| Formula | Space group | Case | Theory | Result |
|---|---|---|---|---|
| SnPbSSe | R3m | uniaxially strained by -0.8% along [11̄00] | r²SCAN+rVV10 | energy relative to the unstrained cell 0.260 meV/atom; uniaxial stress, positive in tension -0.520 GPa |
| VAu₃Se₄ | P4̄3m | (110) in-plane biaxial strain of +0.75% | WC | energy relative to the unstrained cell 0.457 meV/atom; mean in-plane stress, positive in tension 0.402 GPa |
| H2HgNCl | Pmma | -1% uniaxial strain along [010] | SCAN+rVV10 | energy relative to the unstrained cell 0.135 meV/atom; uniaxial stress, positive in tension -0.197 GPa |
| AlBP₂ | P4̄m2 | (001) in-plane biaxial strain of +1% | r²SCAN | energy relative to the unstrained cell 2.110 meV/atom; mean in-plane stress, positive in tension 2.147 GPa |
| ZnCd₅SeS₃Te₂ | Cm | (010) in-plane biaxial strain of -2% | PBEsol | energy relative to the unstrained cell 5.119 meV/atom; mean in-plane stress, positive in tension -1.466 GPa |
| rock salt NaF | Fm3̄m | (111) in-plane biaxial strain of +1.5% | PBEsol | energy relative to the unstrained cell 1.248 meV/atom; mean in-plane stress, positive in tension 1.331 GPa |
| GeS₂ | I4̄2d | (001) in-plane biaxial strain of +1.5% | PBEsol | energy relative to the unstrained cell 0.136 meV/atom; mean in-plane stress, positive in tension 0.212 GPa |
| ScLaNa₂SeS₃ | Pm | (010) in-plane biaxial strain of -1% | PET-OMat-S (machine-learned potential) | energy relative to the unstrained cell 1.317 meV/atom; mean in-plane stress, positive in tension -0.896 GPa |